Crystal  Space group  Method  Remark  net spin moment [μ_B/atom]
SnPt$_{3}$Zr$_{5}$  P6$_{3}$/mcm  GGA-PBE  -  0.0
AlLiNa$_{2}$H$_{6}$  P2$_{1}$/c  r²SCAN  -  0.0
Pd$_{3}$NaO$_{6}$  C2/m  r²SCAN  -  0.0
LaCu5S4  P2/c  GGA-PBE  -  0.0
anti-CdI2-type Ti$_{2}$O  -  GGA-PBE  -  0.0
AcCe$_{3}$Te$_{2}$F$_{8}$  P$\bar{6}$m2  r²SCAN+U  the magnetic order is undecided  0.2
LiBiO2  C2/c  r²SCAN+rVV10  -  0.0
RuCsCl$_{3}$  Pm$\bar{3}$m  r²SCAN+rVV10  -  0.3
InMg$_{3}$Ca$_{2}$  P6$_{3}$/mmc  r²SCAN  -  0.0
Ca$_{2}$HIO$_{6}$  P1  r²SCAN  -  0.0
RbNbB$_{2}$O$_{6}$  R$\bar{3}$m  r²SCAN  -  0.0
SnHgK$_{2}$  Cmcm  r²SCAN  -  0.0